Computed values

Gd,Ge-codoped polar orthorhombic (Pca2_1) Hf<sub>0.5</sub>Zr<sub>0.5</sub>O<sub>2</sub> with Gd on 6.25% and Ge on 3.12% of the cation sites and compensating vacancies on 1.56% of the O sites, stress-free, one Zr<sub>15</sub>Hf<sub>14</sub>Gd<sub>2</sub>GeO<sub>63</sub> SQS, homogeneous ferroelectric reversal, oxygen shifting across the cation planes via the Pbcm phase; r2SCAN+rVV10 (remark: not checked against measurements); polarization switching barrier: 138.3 meV per formula unit; energy difference between the reversed and initial states at fixed dopant positions: 10.6 meV per formula unit; ½ΔP on switching, c-axis component: 69.5 μC/cm²
CuAl2 (I4/mcm), Br migration by the interstitial mechanism, in the slowest direction, within the (001) plane; RPBE + harmonic transition-state theory on rescaled r2SCAN geometries and vibrations (remark: not checked against measurements; the small cell strains the interstitial, raising its energy; the small cell strains the saddle, raising its energy; the whole cell distorts at a saddle, so it may depend much on the cell's size; one saddle of the network is mostly a move of host atoms, with an assumed prefactor; one hop wasn't confirmed by a DFT saddle, so a barrier may be higher; most of the impurity would be trapped at vacancies, so a measured diffusivity would be lower); log10 diffusivity (m²/s, T = 100 °C): -26.9; log10 diffusivity (m²/s, T = 400 °C): -17.5; log10 diffusivity (m²/s, T = 800 °C): -13.1; apparent activation energy of the diffusion coefficient at 400 °C: 1.56 eV; base-10 logarithm of the Arrhenius prefactor for diffusion in m²/s at 400 °C: -5.8